Calculated properties

Crystal	Symmetry	Case	Theory	Result
Al₂PAs	No. 31	lattice fixed to that of Ga₂PAs	SCAN	mh* (harmonic average over directions) 0.366 mₑ
Bi	-	nanosheet	DFT (LDA)	ionisation energy 4.44 eV